- MgBe4Te5 (space group Cmc21): r2SCAN+rVV10 bulk modulus 55 GPa
- LiMg2AlO4 (space group Cmmm): r2SCAN density 3.50 g/cm³, energy above competing phases 11 meV/atom, cohesive energy 5.45 eV/atom